First-principles data

Task: estimate the mBEEF result for Sn3S (#182).
Answer: cell volume per atom 27 Å³ per atom

Task: estimate the r2SCAN-L result for Hf6Ga2Ge (P4/mmm).
Answer: calculated bandgap energy 0.0 eV

Q: What does HSE06 give for MgHg2Zn2Se5 (I-4m2)?
A: The cell volume per atom is 26 Å³ per atom.

Q: What does HSE06 give for K2BaSnI6 (#146) (under 4 GPa pressure)?
A: The calculated direct band gap is 3.474 eV and the hole conductivity effective mass (directional harmonic mean) is 2.029 m₀.

Q: What does PBEsol give for TiW2AlC2 (#194) (-1.5% equibiaxial strain in (0001))?
A: The electronic density of states near the Fermi level (within about 0.4 eV) is 0.397 states/eV per atom, the elastic strain energy is 8.799 meV/atom and the average in-plane stress (σ_xx + σ_yy)/2 (tensile > 0) is -8.128 GPa.

Task: estimate the PBEsol result for Mn13Co2 (#12) (under 7.5 GPa pressure) (remark: doubtful).
Answer: electronic density of states near the Fermi level (within about 0.4 eV) 1.381 states/eV per atom, spin polarization near the Fermi level 3.97 % and maximum spin magnetic moment on a single atom 0.979 μB

Q: What does HSE06 give for BaTaO3 (#221)?
A: The E_f is -2.9 eV per atom.

Q: What does PBEsol give for Mg3Hg2S4Se (I-4m2)?
A: The cell volume per atom is 24 Å³ per atom.

Q: What does PBEsol give for CrFe2Pd (#225) (remark: not the ground state; doubtful)?
A: The E_f is 0.3 eV per atom.

Task: estimate the HSE12s result for Pt5Cu3 (Cmmm).
Answer: calculated bandgap energy 0.0 eV

Q: What does WC give for BaAg2SiSe2Te2 (#42) (ε_[001] = +1%, uniaxial)?
A: The calculated bandgap energy is 0.3 eV.

Task: estimate the r2SCAN result for AgCu2Sn4 (C2/m).
Answer: E_f 0.1 eV per atom